Computed values

amorphous Al₂O₃ surface with an OH density of 7.2 nm⁻², bis(tert-butylimido)bis(dimethylamido)molybdenum adsorbed on a full inhibitor layer of aniline (bound by aniline + OH* → C6H6N* + H2O; 4.5 per nm²), 1.11 nm² supercell by ωB97M-V//r2SCAN+rVV10 (remark: not checked against measurements; crowded by its periodic images; one patch of a glass that a learned potential made; the slab has a lower form) => molecular adsorption energy, E(surface + molecule) − E(surface) − E(molecule) -0.94 eV
gaseous Ir(thd)(CO)2⁻, doublet, anion of: dicarbonyl(2,2,6,6-tetramethyl-3,5-heptanedionato)iridium by ωB97X-D3(BJ) => iridium–oxygen distance (centre to ligand) 2.018 Å, iridium–carbon distance (centre to ligand) 1.835 Å, bond angle ∠(C–Ir–C) 91 °, minimum bond angle θ(C–Ir–O) 90 °, largest ∠C–Ir–O 179 °, bond angle ∠(O–Ir–O) 89 °
fluorinated monoclinic ZrO2(-111), with 18.0 F per nm², reaction ZrH2* + F* + SiH4(g) → ZrH3* + SiH3F(g) at a top Zr atom (originally bonded to already come out onto the surface, 6.4 Å from its site, and has 6 F), in a rebuilt form of the surface, 1.33 nm² cell by rev-vdW-DF2//r2SCAN+rVV10 (remark: not checked against measurements; includes a rearrangement of the surface; the surface has many rebuilt forms, and lower ones may exist; the surface is metastable, as it has a lower form) => energy change on ligand uptake 0.52 eV
interstitial F at the tetragonal MoSi₂(110)/Si-terminated 3C-SiC(111) coincidence interface, Γ = 1/0.71 atoms/nm², 4:9 interface supercell, twisted by 0.1°, SiC lattice strained -2% and -2.3% by RPBE (remark: not checked against measurements; an idealized interface, with no sites tried inside the SiC) => most negative segregation energy from an interstitial site in bulk MoSi₂ (negative if segregation is favoured) -4.45 eV
silicon-I, hydrogen in an interstitial position, charge state -1, free-carrier scattering neglected, defect concentration 1 × 10²⁰ cm⁻³ by PBEsol (partly with r2SCAN force constants) + T-matrix and Boltzmann transport (remark: the same calculation in r2SCAN missed its lab check on dopants that give free carriers; from a small supercell, whose images affect the defect strongly) => lattice thermal conductivity κ_L at 200 K 163 W/(m K), lattice thermal conductivity κ_L at 400 K 71.6 W/(m K), lattice thermal conductivity κ_L at 600 K 46.3 W/(m K)
diffusion of carbon atoms through the body-centred cubic tungsten lattice by DFT (PBEsol) (remark: the same calculation in r2SCAN missed its lab check) => migration barrier of the interstitial C 1.56 eV
amorphous InZnO_x (In/Zn = 1/3), O atom (bonded to 4 In; 3.14 Å from the defect) at an O vacancy (charge 0; the missing O was bonded to 2 In and 2 Zn; nearest metals Zn at 1.6 Å, Zn at 1.8 Å, In at 1.9 Å, In at 2.8 Å and Zn at 2.9 Å) by DFT (r2SCAN) (remark: not checked against measurements; a learned potential made the glass; with the core hole its sign may differ) => O 1s binding energy shift without final-state effects, relative to the O average in the defect-free film -0.08 eV, O 1s binding energy shift in the initial-state approximation, relative to the same atom without the defect -0.16 eV
Ge (Fd-3m) with Te on 1.56% of the Ge sites (6.8×10²⁰ cm⁻³), periodic array of neutral dopants, at the undoped r2SCAN lattice, no spin-orbit coupling, conduction band edge taken at L by DFT (r2SCAN) (remark: not checked against measurements; the band edge that is followed isn't the host's outermost in this method) => theoretical bandgap of the undoped material 0.448 eV
pristine Cu(111), reaction CoCp2 → Co(C5H5)* + C5H5* (CoCp2 = bis(cyclopentadienyl)cobalt), 0.88 nm² supercell by optB88-vdW//r2SCAN+rVV10 (remark: r2SCAN+rVV10 missed its lab check on barriers; a higher saddle may lie on the way; an unconfirmed saddle) => E_a from the adsorbed state 1.76 eV, apparent activation energy relative to the separated reactants 0.62 eV
gas-phase dissociation VCl3(OEt) → VCl2(OEt) + Cl by r2SCAN-D4//ωB97X-D3(BJ) (remark: not checked against measurements) => bond cleavage energy at 0 K 3.57 eV
alpha-cristobalite SiO₂ (101) surface, single silanol coverage 4.9 /nm², reaction O-Hf(C5H5)(NMe2)2* + H2 → O-HfH(C5H5)(NMe2)* + HNMe2 (co-reactant's ligand exchange; following O-H* + HfCp(NMe2)3 → O-Hf(C5H5)(NMe2)2* + HNMe2; the grafted Hf is bonded to one O of the surface), 1.63 nm² surface cell by r2SCAN+rVV10 => transition-state interatomic distance of the H–N bond made in the reaction 1.35 Å, transition-state interatomic distance of the Hf–H bond made in the reaction 2.06 Å, d(H–H) at the TS (bond cleaved) 1.01 Å, TS bond length of the Hf–N bond that is cleaved 2.17 Å, lower bound on the imaginary frequency of the transition state 1093 1/cm
gaseous Rh(SiH3)(CO)4, name: tetracarbonyl(silyl)rhodium by ωB97M-V without VV10//ωB97X-D3(BJ) => electric dipole moment 1.23 D
monoclinic HfO2 (P21/c), C on O's site next to interstitial Cu, charge -1, at a 4-fold site of O, C1 symmetry by DFT (r2SCAN) => d(C–Cu) at the defect 1.910 Å, total spin magnetic moment 0 Bohr magnetons
AlN(0001), with NH2 on three in four of the top Al atoms and NH3 on the rest, tetrakis(dimethylamido)molybdenum adsorbed, 1.00 nm² cell by rev-vdW-DF2//r2SCAN+rVV10 (remark: not checked against measurements; the polar slab has an unscreened field) => molecular adsorption energy, E(surface + molecule) − E(surface) − E(molecule) -0.57 eV
amorphous InZnO_x (In/Zn = 1/1), Zn atom (bonded to 4 O at 1.93 to 2.01 Å), defect-free, melt-quenched sample 3 by HSE06 on r2SCAN geometries (remark: such values missed their lab check; a learned potential made the glass) => C_Q (e²qQ/h) of ⁶⁷Zn -18.0 MHz
CH₃CH₂CH₂CH* → CH₃CH₂CH₂C* + H* on Ir(111) by r2SCAN+rVV10//rev-vdW-DF2 (remark: the same calculation in rev-vdW-DF2 missed its lab check; the saddle is mainly another motion than the bond's breaking) => transition-state energy relative to the adsorbed reactant 0.13 eV
vertical heterostructure of bottom MoS₂ (AbA), middle WS₂ (BcB) and top MoS₂ (AbA) monolayers, atomic planes listed from the bottom, A/B/C for anions, layers strained to share one in-plane unit cell by optB86b-vdW (remark: not checked against measurements) => lattice constant a 3.164 Å, interlayer adhesion energy per interface 24.97 meV/Å², change in electrostatic potential from the bottom vacuum to the top vacuum 0.0 mV, vertical 2D polarization (up is positive) 0.000 pC/m
a-InGaZnO (In:Ga:Zn = 1:2:1), O atom (bonded to 1 In, 1 Ga and 2 Zn; 2.81 Å from the defect) at an O vacancy holding one H (charge +1; as H on metal; the missing O was bonded to 1 In, 1 Ga and 1 Zn; nearest metals Ga at 1.7 Å, Zn at 1.9 Å, In at 2.9 Å, Zn at 3.5 Å and Ga at 3.5 Å) by DFT (r2SCAN) (remark: such values missed their lab check; a learned potential made the glass; includes a lasting rearrangement of the glass) => ¹⁷O quadrupolar coupling constant C_Q 2.70 MHz, electric field gradient asymmetry parameter 0.86
α-PbO₂-structured TiO₂ with 2 Te replacing Ti for every 8 formula units, one quasi-random cell, stress-free, space group Pc by r2SCAN+rVV10 (remark: not checked against measurements; the α-PbO2-type cell's phonons weren't tested) => mean bond distance around Ti 1.929 Å, CN_eff(Ti) 5, mean bond distance around Te 2.047 Å, CN_eff(Te) 4.7
adlayer of Cp on Mo/N-terminated β-Mo2N(001), surface cell area 1.62 nm² by rev-vdW-DF2 => electron work function at a surface coverage of 2.5 nm⁻² 3.60 eV, mean Bader charge per adsorbate at 2.5 per nm² -0.75 e, electron work function at a surface coverage of 3.1 nm⁻² 3.74 eV, mean Bader charge per adsorbate at 3.1 per nm² -0.69 e, electron work function at a surface coverage of 3.7 nm⁻² 3.78 eV, mean Bader charge per adsorbate at 3.7 per nm² -0.66 e
the gas-phase dissociation Y(vinyl)Cl2⁻ → YCl2⁻ + C2H3 by ωB97M-V//ωB97X-D3(BJ) (remark: not checked against measurements) => 0 K dissociation energy 2.99 eV
hydroxylated monoclinic ZrO2(-111), with 4.5 bridging OH per nm², reaction Mo(C6H6)2 → Mo(C6H6)* + C6H6, 1.33 nm² cell by r2SCAN+rVV10 (remark: this method missed its lab check on barriers; a lower path may exist; a structure isn't fully relaxed; from a constrained structure, not a true saddle) => apparent activation energy relative to the separated reactants 1.36 eV
a-InGaZnO (In:Ga:Zn = 2:1:3), O atom (bonded to 1 Ga and 3 Zn at 1.86 to 2.08 Å), defect-free, melt-quenched sample 1 by DFT (r2SCAN) (remark: such values missed their lab check; a learned potential made the glass) => ¹⁷O quadrupolar coupling constant C_Q 2.52 MHz, electric field gradient asymmetry parameter 0.34
atomic Si adsorbed on Co/Si-terminated CoSi(100) precovered with 14.1 Si per nm², 1.56 nm² cell by RPBE//rev-vdW-DF2 (remark: the same calculation in rev-vdW-DF2 missed its lab check on clean surfaces; an adsorbed state may be short-lived) => ΔE_form (ref. SiH₄(g) and H₂(g)) 0.13 eV
Be–Ta pair (neutral atoms, isolated), lowest state found, E(AB) − E(A) − E(B) by scalar-relativistic r2SCAN (remark: not checked against measurements) => energy relative to the separated atoms at R = 0.45 Å 640.9 eV, energy relative to the separated atoms at R = 0.5 Å 467.2 eV, energy relative to the separated atoms at R = 0.6 Å 263.4 eV
the reaction CH3O* → HCHO* + H* on Al-terminated RuAl(100) by rev-vdW-DF2 (remark: this method missed its lab check; a structure isn't fully relaxed) => transition-state energy relative to the adsorbed reactant 1.46 eV
water interstitial (H2O or 2 OH) in amorphous In-Ga-Zn oxide of atomic ratio In:Ga:Zn = 1:3:2, at a site beside a void where it rests at charge 0 as two hydroxyls, with O bonded to Ga at 1.81 Å, Zn at 1.97 Å, and O bonded to Ga at 1.91 Å, Ga at 2.05 Å, Zn at 2.24 Å by DFT (r2SCAN) (remark: a learned potential made the glass; not checked against measurements, and a related check on crystals missed; one site in one model) => relative energy of the two-OH form (intact molecule taken as zero) -0.25 eV
bare CoSi2(111), ending in a Si-Co-Si trilayer, surface Si atom (bonded to H, 3 Co and 2 Si, and to Al of the adsorbate; level with the adsorbate-free surface's top heavy atom) beside reacted AlH3(NMe3) (split into C3H11AlN (on Co and Si) and H (on Co)), coverage 0.91 per nm² by r2SCAN+rVV10 (remark: other products may be lower) => interatomic distance between bonded Si and H atoms 1.60 Å, distance from Si to its nearest bonded Co neighbour 2.25 Å, longest Si–Co bond length 2.30 Å, shortest Si-Si bond distance 2.55 Å, maximum Si–Si bond length 2.58 Å, surface–adsorbate Si–Al bond length 2.56 Å
polar orthorhombic (Pca21) Hf0.5Zr0.5O2 with In on 3.12% of the cation sites and Ta on 3.12% of the cation sites, stress-free, one quasi-random Hf15Zr15InTaO64 cell, uniform polarization reversal with oxygen crossing the cation planes, through Pbcm by DFT (PBEsol) (remark: not checked against measurements) => barrier height for polarization switching 150.8 meV per formula unit, energy offset of the reversed-polarization state from the starting state, without dopant migration 0.2 meV per formula unit, spontaneous polarization P_s (half the switched charge along c) 67.2 μC/cm²
the Σ59 (553)[1-10] symmetric tilt grain boundary in diamond-cubic C by DFT (PBEsol) (remark: from thin grains and few k-points, so it can be tenths of an eV off) => E_HO − E_VBM(bulk) -0.23 eV, lowest unoccupied state relative to the bulk CB minimum -0.17 eV
cyclo[CH(SiH₂)CHCHCHCH]* → Cp(ads) + SiH₂* on the Si-terminated (110) surface of Mo₃Si by RPBE//rev-vdW-DF2 (remark: not checked against measurements) => Δ_rE for separately adsorbed species -0.14 eV
hydrolytic cleavage of the indium–nitrogen bond of the InN model compound In(OH)₂(H₂O)-NHIn(OH)₂(H₂O) by H2O in an aqueous medium, hydrolytic cleavage in neat water with 3 additional explicit waters by B3LYP-D4/C-PCM (remark: this method missed its lab check; the metal has fewer neighbors than in many solids, so may react far more easily than its film; the metal may hold too few waters; ωB97M-V's barriers on metals are below measured ones; forms with a further bridge, which can be much lower, were left out) => Gibbs free energy at 25 °C of the upper point relative to the lower point (points taken from the ωB97M-V barrier) 58.0 kJ/mol